First-principles data

YCuS2 [P3m1] by SevenNet-0+D3(BJ) (machine-learned potential) (remark: without LO-TO splitting) -> highest zone-center phonon 341 cm-1
CdPtH6 [R-3], at the lattice parameters of PdPtH6 by r2SCAN -> lowest optical phonon at the zone centre (negative if imaginary) 27.20 cm⁻¹